Task: estimate the HISS result for InSb2Sn (#123).
Answer: minimum optical phonon frequency ω_min at the Γ point (imaginary modes negative) 27.66 1/cm

Task: estimate the GGA-PBEsol result for CGaNbZr (#187) (ordering with P-6m2 symmetry, 0% of pairs unlike).
Answer: average volume per atom 15 Å^3/atom

Q: What does r2SCAN meta-GGA give for O3SiZn (#62)?
A: The formation enthalpy is -2.3 eV atom⁻¹.
Experimentally, O3SiZn (phase not stated) has a formation enthalpy of -1260 kJ/mol (298 K).

Task: estimate the MACE-MPA-0 (machine-learned potential) result for Bi2O6Pb (#162).
Answer: average volume per atom 17 Å^3/atom

Task: estimate the r²SCAN+SOC result for LuZrInAl (P4mm) (on the lattice of HfZrInAl).
Answer: calculated Eg 0.0 eV

Task: estimate the SevenNet-l3i5 (machine-learned potential) result for Hf7Ni6 (#166).
Answer: minimum optical phonon frequency ω_min at the Γ point (imaginary modes negative) 19.50 1/cm

Q: What does vdW-DF-cx give for Au5Mo (#189)?
A: The calculated Eg is 0.0 eV.

Q: What does DFT-LDA give for rock salt CsF?
A: The effective mass of electrons is 0.56 m_e.

Q: What does r2SCAN meta-GGA give for Al2CoY (#63)?
A: The average volume per atom is 18 Å^3/atom.

Task: estimate the PET-OMat-S (machine-learned potential) result for MgMnRh2 (Fm-3m) (remark: not the ground state).
Answer: bulk modulus K 140 GPa

Task: estimate the GGA-PBEsol result for CoMnS3 (#11).
Answer: formation enthalpy -0.6 eV atom⁻¹

Q: What does PBEsol+DMFT give for CuPtF6 (P-1)?
A: The largest lasting magnetic moment of any d shell in the paramagnetic regime is 0.958 Bohr magnetons and the largest instantaneous d-shell magnetic moment is 0.988 Bohr magnetons.

Q: What does GGA-PBEsol give for Ga3Sn2 (#166) (remark: without LO-TO splitting)?
A: The ω_max(Γ) is 170 1/cm.

Q: What does MS-B86bl give for Co3GaGe2 (#191)?
A: The net spin moment is 0.2 μ_B/atom.

Task: estimate the HSE06 hybrid DFT result for BaBi2S7Sc2 (#155).
Answer: calculated Eg 3.5 eV

Q: What does HSEsol give for Ga4In3N7 (#160)?
A: The calculated smallest direct gap is 1.895 eV and the hole effective mass (harmonic mean over directions) is 0.601 m_e.